DFT results

Formula  Case  Functional  Remark  Quadrupole coupling C_Q of ¹¹⁵In [MHz]
amorphous InGaZnO4  In atom (bonded to 5 O; 3.48 Å from the defect) at interstitial H (charge -1; as a hydroxyl; nearest metals Zn at 2.4 Å, Zn at 2.5 Å, In at 2.6 Å, Zn at 3.0 Å and Ga at 3.4 Å)  LAK on r2SCAN geometries  such values missed their lab check, which had only other elements; a learned potential made the glass; metals trap two of the electrons, and in HSE06 such forms are almost never as stable as charge +1  203